First-principles data

- monoclinic InCaO₂Cl (C2/m), neutral vacancy on the Cl sublattice (V_Cl), 30-atom supercell, referenced to the pure elements: r2SCAN formation energy 4.49 eV
- Ba4ZrTa3O12 (R-3m): r2SCAN density of states within about 0.4 eV of the Fermi level 0.171 states/eV per atom